Calculated properties

phonons alone in r2SCAN, at 300 K gives CaIn₂Pd (Cmcm, no. 63) an electron mean free path λ at 300 K (r2SCAN) of 10.7 nm.
phonons alone in r2SCAN, at 300 K gives NiPd₃Si₄ (P2₁/m, no. 11) an electron mean free path λ at 300 K (r2SCAN) of 9.0 nm.
phonons alone in r2SCAN, at 300 K gives Pr2Ir3Si5 (Ibam) an electron mean free path λ at 300 K (r2SCAN) of 3.9 nm.
phonons alone in r2SCAN, at 300 K gives NaCl-type NTh an electron mean free path λ at 300 K (r2SCAN) of 4.6 nm.
phonons alone in r2SCAN, at 300 K gives Nb₄Ru (R3̄m, no. 166) an electron mean free path λ at 300 K (r2SCAN) of 10.9 nm.
phonons alone in r2SCAN, at 300 K predicts that epsilon-Ag₃Sn has an electron mean free path λ at 300 K (r2SCAN) of 13.6 nm.
phonons alone in r2SCAN, at 300 K predicts that Ho3Cd8 (R-3m) has an electron mean free path λ at 300 K (r2SCAN) of 10.6 nm.
phonons alone in r2SCAN, at 300 K gives RuSc₂Zn₃ (R3̄m, no. 166) an electron mean free path λ at 300 K (r2SCAN) of 4.9 nm.
phonons alone in r2SCAN, at 300 K predicts that TiTaSi (Fmmm) has an electron mean free path λ at 300 K (r2SCAN) of 5.2 nm.
phonons alone in r2SCAN, at 300 K predicts that Ag₂Cs₂Pd (Immm, no. 71) has an electron mean free path λ at 300 K (r2SCAN) of 10.6 nm.
phonons alone in r2SCAN, at 300 K predicts that IrRuSc₂ (Fm3̄m, no. 225) has an electron mean free path λ at 300 K (r2SCAN) of 27.2 nm.
phonons alone in r2SCAN, at 300 K gives GeNdSi (Imma, no. 74) an electron mean free path λ at 300 K (r2SCAN) of 6.2 nm.
phonons alone in r2SCAN, at 300 K gives AlC₂Hf₃ MAX phase an electron mean free path λ at 300 K (r2SCAN) of 11.8 nm.
phonons alone in r2SCAN, at 300 K predicts that CsPb₁₂ (I4/mmm, no. 139) has an electron mean free path λ at 300 K (r2SCAN) of 2.1 nm.
phonons alone in r2SCAN, at 300 K predicts that BaMg₂Pb₂ (P4/nmm, no. 129) has an electron mean free path λ at 300 K (r2SCAN) of 13.4 nm.
phonons alone in r2SCAN, at 300 K predicts that Co2Si-type GeNi₂ has an electron mean free path λ at 300 K (r2SCAN) of 6.4 nm.
phonons alone in r2SCAN, at 300 K gives Pd5Te6 (C2/m) an electron mean free path λ at 300 K (r2SCAN) of 2.5 nm.
phonons alone in r2SCAN, at 300 K gives NbPd2Te3 (P21/m) an electron mean free path λ at 300 K (r2SCAN) of 3.3 nm.
phonons alone in r2SCAN, at 300 K predicts that Sc₅Si₃ (P6₃/mcm, no. 193) has an electron mean free path λ at 300 K (r2SCAN) of 3.6 nm.
phonons alone in r2SCAN, at 300 K predicts that Hf3MoZn2 (Cmmm) has an electron mean free path λ at 300 K (r2SCAN) of 2.6 nm.
phonons alone in r2SCAN, at 300 K predicts that orthorhombic GePd has an electron mean free path λ at 300 K (r2SCAN) of 10.5 nm.
phonons alone in r2SCAN, at 300 K predicts that CGaV₃ (Cmcm, no. 63) has an electron mean free path λ at 300 K (r2SCAN) of 2.7 nm.
phonons alone in r2SCAN, at 300 K predicts that AcGe₂Ir₂ (P4/nmm, no. 129) has an electron mean free path λ at 300 K (r2SCAN) of 3.5 nm.
phonons alone in r2SCAN, at 300 K predicts that KP₂Rh₂ (I4/mmm, no. 139) has an electron mean free path λ at 300 K (r2SCAN) of 12.6 nm.
phonons alone in r2SCAN, at 300 K predicts that Al₂CuIr (Fm3̄m, no. 225) has an electron mean free path λ at 300 K (r2SCAN) of 9.9 nm.
phonons alone in r2SCAN, at 300 K gives Hf₃N₅Sc₃ (C2/m, no. 12) an electron mean free path λ at 300 K (r2SCAN) of 7.4 nm.
phonons alone in r2SCAN, at 300 K gives GeTc₂ (I4/mmm, no. 139) an electron mean free path λ at 300 K (r2SCAN) of 5.7 nm.
phonons alone in r2SCAN, at 300 K gives NaBa4Cd3 (P4/mmm) an electron mean free path λ at 300 K (r2SCAN) of 4.7 nm.
phonons alone in r2SCAN, at 300 K predicts that C₃Nb₂Zr (P3̄m1, no. 164) has an electron mean free path λ at 300 K (r2SCAN) of 4.4 nm.
phonons alone in r2SCAN, at 300 K gives H₉Ho₄ (I4/mmm, no. 139) an electron mean free path λ at 300 K (r2SCAN) of 6.3 nm.
phonons alone in r2SCAN, at 300 K gives Ca₂InP₃Pt₇ (I4̄m2, no. 119) an electron mean free path λ at 300 K (r2SCAN) of 4.6 nm.
phonons alone in r2SCAN, at 300 K predicts that rock-salt CZr (Fm3̄m, no. 225) has an electron mean free path λ at 300 K (r2SCAN) of 20.5 nm.